First-principles data

| Formula | Space group | Theory | Average DOS within approximately ±0.4 eV of the Fermi level [states/eV per atom] |
|---|---|---|---|
| NbPd₂ | Fmmm, no. 69 | DFT-HSE06 | 0.411 |